Simulation summary

We ran rev-vdW-DF2 on dissociation of adsorbed C2H6 into C2H5* and H* on Si-terminated C54 TiSi2(111) (remark: this method missed its lab check) and found that its activation energy from the adsorbed reactant is 1.39 eV and its ETS − E(gas-phase reactant) is 1.17 eV.

When gaseous TaO (name: tantalum monoxide) is calculated with ωB97M-V//ωB97X-D3(BJ), the multiplicity of the electronic ground state is 2.